When a neutral Cu-on-Ti antisite (next to 5 Al, 7 Cu and 4 Ti) in TiCuAl [Amm2] (36-atom cell, from the pure elements) is calculated with HSE06 hybrid DFT (remark: doubtful: it includes the strain energy of another functional's geometry), the E_form is 1.2 eV.

We ran HSEsol on a neutral C interstitial defect (C_i) in Ti10PdSb5 [C2] (32-atom simulation cell) and found that its density of states within about 0.4 eV of the Fermi energy is 0.551 states/eV per atom.

When Pb4SeS2 [C2/m] is calculated with DFT (PBEsol), the cell volume per atom is 27 Å3/atom.

We ran HSE06 hybrid DFT on a neutral Sr vacancy defect (Vac_Sr) (next to 6 As, 3 Cu and 3 Fe) in Sr3Cu2Fe2As4 [P-3m1] (33-atom simulation cell) and found that its density of states within about 0.4 eV of the Fermi energy is 0.177 states/eV per atom, its spin polarization P close to the Fermi level is 32.56 %, its net spin magnetic moment per cell is 22.88 μ_B and its maximum site-projected spin moment is 3.529 μ_B.

When a S atom occupying a P lattice site (S_P) in Ca5SbP2 [Fmmm] (1-in-8 replacement) is calculated with DFT (PBEsol), the density of states within about 0.4 eV of the Fermi energy is 0.303 states/eV per atom.

When a Zn atom occupying a Si lattice site (Zn_Si) (site 2 of 2) in moganite (SiO2) (1-in-18 replacement) is calculated with HSE06 hybrid DFT, the substitutional energy is 10.2 eV.

When Pb substituting for In (site 2 of 3) in In3Al2N3P2 [Cm] (1 in 9) is calculated with r²SCAN+SOC (remark: doubtful: it includes the strain energy of another functional's geometry), the substitutional energy is 2.2 eV.

We ran DFT (PBEsol) on a Bi atom occupying a Sn lattice site (Bi_Sn) in ordered Sn0.2Ge0.2Si0.6 [R-3m] (1-in-6 replacement) (remark: doubtful: it relaxed to a cell whose proportions differ from the given one's by over 8%) and found that its density of states within about 0.4 eV of the Fermi energy is 0.182 states/eV per atom.

We ran HSE06 hybrid DFT on a (010)-oriented surface of BaCaZn [C2/m] (8.8 Å thick film) and found that its calculated bandgap energy is 0.0 eV.

We ran r²SCAN+SOC on a neutral Ge vacancy (4-fold site) in Sr2Au4Ge3As [P-4m2] (30-atom cell) and found that its density of states within about 0.4 eV of the Fermi energy is 0.373 states/eV per atom.

When Hf5In [P-62m] is calculated with MACE-MPA-0 (machine-learned potential), the ΔEf is -0.1 eV per atom.

When a neutral O interstitial defect (O_i) in RuI3 [P63/mcm] (24-atom cell, I-rich growth conditions) is calculated with HSE06+D3(BJ) (remark: doubtful: it includes the strain energy of another functional's geometry), the E_form is -1.0 eV.